DFT results

Q: What does DFT (PBEsol) give for K3Na3Li6As4 [Cm]?
A: The ⟨d⟩ from the Li site to its 2 NNs is 2.473 angstrom.

Q: What does DFT (PBEsol) give for LiCu7O4 [C2/m]?
A: The ⟨d⟩ from the Li site to its 2 NNs is 1.803 angstrom.